DFT results

According to ωB97X-D3(BJ), gaseous P(NH2)3 (name: triaminophosphine) has a distance from the P centre to the nearest ligand N atom of 1.695 Å, a maximum centre-to-ligand P–N distance of 1.728 Å, a min ∠N-P-N of 94 degrees and a largest N–P–N bond angle of 111 degrees.